Calculated properties

With MACE-MPA-0 (machine-learned potential), we obtain for Y3Ni2O6 (space group I4/mmm) a mean atomic volume of 12.5 Å^3/atom.